Task: estimate the PBEsol on r²SCAN geometries result for manganese diffusion via vacancies in hexagonal WC (space group P-6m2, hexagonal) (W-site substitutional–vacancy pair, vacancy also on the W site).
Answer: m_Mn at the TS 0.74 μB